Computed values

crystal & case & method & remark & result \\
\hline
Si(110), with one H on each top Si atom & recoil ejection of H from the surface, kick 25° from the outward normal at a random open azimuth to the H atom, which has 1 H-Si bond to the surface and is outermost, 1.25 nm² cell at 0 K & DFT-r2SCAN & - & interatomic distance in the H–Si bond to the surface before momentum transfer 1.49 angstrom; QTAIM charge of the kicked H atom prior to the kick -0.61 e \\
the aqueous cleavage of the W-O bond of WO2(OH)-OWO2OH (a cluster model of WO3) by acetic acid & 3 further explicit waters, etchant at 1 mol/L, a path on which the metal first binds the new group & LC-ωPBE-D3(BJ)/SMD//B3LYP-D4 & this method missed its lab check; the metal has fewer neighbors than in many solids, so may react far more easily than its film; the metal may hold too few waters; ωB97M-V's barriers on metals are below measured ones; forms with a further bridge, which can be much lower, were left out & ΔG‡(25 °C, largest rise from reactants or any earlier minimum) 45.0 kJ mol⁻¹; log10 of the Eyring rate constant per bond (s⁻¹) at 25 °C and 1 M etchant 4.9 \\
SiH$_{2}$CH$_{3}$/PtSi(011) (b < a < c setting, Si-terminated) with 6.3 Cl/nm² preadsorbed & A = 1.58 nm² & RPBE//rev-vdW-DF2 & the same calculation in rev-vdW-DF2 missed its lab check on clean surfaces; the surface itself rearranges & ΔE$_{form}$ with CH$_{4}$, SiH$_{4}$ and H$_{2}$ gases as the energy reference 1.17 eV; E$_{ads}$ − E$_{ads}$(clean surface), positive if weaker 1.40 eV \\
Al(C$_{2}$H$_{5}$)F$_{2}$* → Al(C$_{2}$H$_{5}$)F* + F* over the clean Al-terminated D023-ZrAl$_{3}$(110) surface & - & r2SCAN+rVV10//rev-vdW-DF2 & this method puts whole depositions too far uphill & reaction energy E$_{rxn}$, non-interacting separate adsorbates 0.29 eV \\